Calculated properties

Crystal & Space group & Case & measured & Functional & Remark & Result \\
\hline
FrRbCu2Te2 & Cm & substitutional Ag impurity at the Cu site (site 1 of 2), on 1 of 12 sublattice sites & - & DD-r²SCANH & - & calculated largest energy gap near the Fermi level 1.777 eV; calculated E_gap (HOMO-LUMO) 1.777 eV \\
Ga3AlP2As2 & Pm & substitutional C impurity at the P site (next to 4 Ga), on 1 of 8 sublattice sites & - & hybrid DFT (HSE06) & - & calculated largest energy gap near the Fermi level 1.836 eV; calculated E_gap (HOMO-LUMO) 0.000 eV \\
Al3B2As5 & I-4m2 & - & - & Hartree-Fock & - & calculated largest energy gap near the Fermi level 6.803 eV; calculated E_gap (HOMO-LUMO) 6.803 eV \\
NaAg2BiBr6 & R3 & substitutional Zn impurity at the Na site, on 1 of 4 sublattice sites & - & DFT (r2SCAN) & - & calculated largest energy gap near the Fermi level 1.523 eV; calculated E_gap (HOMO-LUMO) 0.000 eV \\
Ac2FeN3 & Immm & substitutional Ru impurity at the Fe site, on 1 of 6 sublattice sites & - & hybrid DFT (HSE06) & doubtful & calculated largest energy gap near the Fermi level 0.746 eV; calculated E_gap (HOMO-LUMO) 0.746 eV \\
ilmenite CdSnO3 & R-3 & Au substituting for Sn, 1 in 8 & undoped CdSnO3 (ilmenite, R-3): band gap = 3.07 eV & PBEsol+U & - & calculated largest energy gap near the Fermi level 0.932 eV; calculated E_gap (HOMO-LUMO) 0.000 eV \\
15R-SiC & R3m & - & band gap = 3.02 eV (15R, 0 K, indirect) & r²SCANh & - & calculated largest energy gap near the Fermi level 2.912 eV; calculated E_gap (HOMO-LUMO) 2.912 eV \\
AgInGa4Te8 & C2 & substitutional As impurity at the Te site (site 1 of 4), 12.5% As doping & - & hybrid DFT (HSE06) & - & calculated largest energy gap near the Fermi level 1.069 eV; calculated E_gap (HOMO-LUMO) 0.000 eV \\
full-Heusler ZrFe2Si & - & neutral Fe antisite on the Si site, cell size N_atoms = 32 & - & B1WC & doubtful: the moment doesn't fit the electron count, so bands are partly filled on this k-mesh & calculated largest energy gap near the Fermi level 0.683 eV; calculated E_gap (HOMO-LUMO) 0.000 eV; net μ_spin per cell 4.75 Bohr magnetons; maximum site-projected spin moment 3.345 Bohr magnetons \\
PtN2 & Pa-3 & substitutional Rh impurity at the Pt site, on 1 of 16 sublattice sites & - & hybrid DFT (HSE06) & - & calculated largest energy gap near the Fermi level 2.147 eV; calculated E_gap (HOMO-LUMO) 0.000 eV \\
Li2CaGe & Fm-3m & - & - & hybrid DFT (HSE06) & - & calculated largest energy gap near the Fermi level 0.313 eV; calculated E_gap (HOMO-LUMO) 0.313 eV \\
anti-bixbyite Mg3N2 & - & substitutional Ga impurity at the Mg site, on 1 of 24 sublattice sites & undoped Mg3N2 (anti-bixbyite, Ia-3): band gap = 2.8 eV & PBEsol+D3 & - & calculated largest energy gap near the Fermi level 1.407 eV; calculated E_gap (HOMO-LUMO) 0.000 eV \\
In2Ga6Se7S & - & sheet & - & hybrid DFT (HSE06) & - & calculated largest energy gap near the Fermi level 2.572 eV; calculated E_gap (HOMO-LUMO) 2.572 eV \\
MgCdZn2O4 & I-4m2 & substitutional Ga impurity at the Cd site, on 1 of 5 sublattice sites & - & hybrid DFT (HSE06) & - & calculated largest energy gap near the Fermi level 1.929 eV; calculated E_gap (HOMO-LUMO) 0.000 eV \\
Mg2In3GaO8 & R-3m & neutral Ga-on-In antisite, 56-atom cell & - & hybrid DFT (HSE06) & - & calculated largest energy gap near the Fermi level 3.628 eV; calculated E_gap (HOMO-LUMO) 3.628 eV \\
FrNiBr3 & P63/mmc & neutral Br antisite on the Ni site, cell size N_atoms = 30 & - & r²SCAN+rVV10 & - & calculated largest energy gap near the Fermi level 1.015 eV; calculated E_gap (HOMO-LUMO) 0.680 eV \\